DFT results

1. Au₂AsPSe₈ in P1, #1: PBE0-1/3 (remark: doubtful: it includes the strain energy of another functional's geometry) energy of mixing from AuPSe4 and AuAsSe4 in the P-1 structure -0.406 meV/atom